DFT results

r²SCAN+rVV10 run on cubic Na3Os4O12 (Im-3) finished: maximum local magnetic moment = 0.85 μ_B, magnetisation μ_0M = 0.00 T, abs(P(E_F)) = 0.00 %, ferromagnetic stabilization energy relative to the lowest competing magnetic order = -121 meV per magnetic atom